Crystal & Space group & System & Theory & Remark & Result \\
\hline
AlGaNi2Pd2Pt2 & Pmmm, no. 47 & superlattice with 1/1 periodicity & PBEsol & - & density 12.72 g/cm³; mean distance to the nearest neighbour 2.623 Å; lattice constant a 3.569 Å; lattice constant b 3.858 Å; lattice constant c 7.744 Å; mean distance from Ga to its 12 nearest neighbours 2.673 Å \\
CoRhSiTi & Cmme, no. 67 & superlattice with 1/1 periodicity & PBEsol & - & volume 12.4 Å³ per atom \\
ZrNbAl & P4/nmm & - & SCAN & - & reflectance at 589 nm 48.52 %; refractive index at 589 nm 2.920; extinction coefficient at 589 nm 2.706; refractive index at 193 nm 1.485; extinction coefficient at 193 nm 1.846 \\
Sb2S2Te & - & sheet, two layers, parallel, S over Sb & r2SCAN+D3(BJ) & - & electron affinity 4.84 eV \\
Br2HSc & P63/mmc, no. 194 & - & vdW-DF-C09 & - & mean electron effective mass 1.50 electron masses \\
Pd4Si & Cmmm & - & SOGGA & - & density of states within about 0.4 eV of the Fermi level 0.477 states/eV per atom \\
CrWMn2O8 & Amm2 & 1 + 1 superlattice & PBEsol & - & largest spin moment on one atom 3.854 μB \\
AgScS2 & I-42d & - & HSE06 & - & density 3.679 g/cm³; mean distance to the nearest neighbour 2.483 Å; lattice constant a 5.800 Å; lattice constant c 11.64 Å; mean distance from Ag to its 4 nearest neighbours 2.584 Å \\
AgAuO2 & P21/m, no. 11 & superlattice with 2/2 periodicity & r2SCAN+D3(BJ) & - & volume 14.2 Å³ per atom \\
Co2Ir4MoTa & Pm, no. 6 & superlattice with 1/1 periodicity & BEEF-vdW & doubtful: it includes the strain energy of another functional's geometry & formation energy -0.35 eV per atom \\
Sc2SeZn & Cmcm, no. 63 & - & PBEsol & - & volume 19.3 Å³ per atom \\
FeMnMoV4W & Pm, no. 6 & superlattice with 2/2 periodicity & SevenNet-0 (machine-learned potential) & - & volume 13.2 Å³ per atom \\
wurtzite GeC & P63mc & - & G0W0+BSE & - & refractive index at 589 nm with excitons 2.956 \\
Co3Ti & I4/mmm, no. 139 & - & LDA & - & density of states within about 0.4 eV of the Fermi level 1.409 states/eV per atom; spin polarisation near the Fermi level -3.48 %; largest spin moment on one atom 0.229 μB \\
Fe4Ti2SiGe & P4/mmm & 3 + 3 superlattice & HSE06 & - & formation energy -0.20 eV per atom \\
CHf2Zr2 & P4/mmm, no. 123 & superlattice with 1/1 periodicity & LDA & - & density of states within about 0.4 eV of the Fermi level 1.033 states/eV per atom \\